First-principles data

NaSrMg in P3m1 by r²SCAN → bulk modulus 16 GPa
ScNbB2 in Amm2 by GGA-PBEsol → bulk modulus 186 GPa
La7AcO8Te2Se2 in Amm2 by r²SCAN+rVV10 → bulk modulus 75 GPa
RbAsP2O7 in P-1 by r²SCAN → bulk modulus 19 GPa
Gd2GeO5 in P21/c by r²SCAN → bulk modulus 114 GPa
FeIr in Pm-3m by r²SCAN → bulk modulus 258 GPa
TiV2C3 in Immm by r²SCAN → bulk modulus 302 GPa
Y4Mg3In14Sn3N24 in P3 by r²SCAN → bulk modulus 137 GPa